According to harmonic transition-state theory on r2SCAN+rVV10//rev-vdW-DF2, the reaction Ta(CH3OH)(CH3O)4(NH)* → Ta(CH3O)4(NH)* + CH3OH* on N-terminated ε-TaN(10-11) (remark: the same calculation in rev-vdW-DF2 missed its lab check on barriers; an earlier saddle may be higher; no saddle was found on the path) has a log10 of the forward rate constant in s⁻¹ at 200 °C of 13.0, a log10 of the forward rate constant in s⁻¹ at 300 °C of 13.1, a log10 of the forward rate constant in s⁻¹ at 400 °C of 13.1 and a log₁₀(k_−1/s⁻¹), reverse step, per site with θ = 1 for each reacting adsorbate, T = 300 °C of -0.4. According to DFT-HSE06, an N vacancy near the interface of Si2N2O on Si(001) (0.2 Å into the Si from interface 1, at a site bonded to 3 Si) (remark: one site in one model; the defect moves or rebonds away from this site; this method missed its lab check) has a Fermi energy relative to the Si VBM at which charge states +1 and 0 are equally stable of 0.65 eV, a trap depth below the Si conduction band, +1/0 transition of 0.47 eV, a thermodynamic transition level ε(+1/0) relative to the valence band maximum of amorphous Si₂N₂O of 2.16 eV and a trap level (+1/0) below E_C of a-Si₂N₂O of 2.85 eV. According to transition-state theory with Eckart tunneling on r2SCAN-D4//ωB97X-D3(BJ), the gas-phase abstraction Ru(cymene)(tmm) + F → Ru(cyclo[C(CH(CH3)2)CHCHC(CH2)CHCH])(tmm) + HF (cymene: p-cymene, tmm: trimethylenemethane) (remark: not checked against measurements; in ωB97M-V at 300 °C it's limited by collisions, so only an upper bound; overstated, as the saddle lies below the reactants) has a log₁₀ of the rate coefficient in cm³ molecule⁻¹ s⁻¹ at 100 °C in the high-pressure limit of -9.3, a log₁₀ of the rate coefficient in cm³ molecule⁻¹ s⁻¹ at 200 °C in the high-pressure limit of -9.2, a log₁₀ of the rate coefficient in cm³ molecule⁻¹ s⁻¹ at 300 °C in the high-pressure limit of -9.2 and a log₁₀ of the rate coefficient in cm³ molecule⁻¹ s⁻¹ at 400 °C in the high-pressure limit of -9.2. According to optB88-vdW on rev-vdW-DF2 geometries, an ordered monolayer of the thiol C12H23F3S (R-SH → RS* + H*, R = 12,12,12-trifluorododecyl, H* on a surface anion) on bare rutile TiO2(110) (remark: this kind of calculation missed its lab check; sensitive to the slab's thickness; at one density or more, not every molecule is bonded to the surface; at one density or more, protons moved, so the layer isn't quite the equation's product) has a most stable coverage by energy per molecule (among 2.61, 3.49 and 3.92) of 2.61 molecules/nm².